DFT results

Formula	Theory	Remark	Thermochemical threshold E$_{th}$(0 K) [eV]
gas-phase dissociative ionization e⁻ + Al(CH2SiMe3)Cl2 → AlCl2⁺ + CH2SiMe3 + 2 e⁻	PBE0-D3(BJ)//ωB97X-D3(BJ)	not checked against measurements	11.48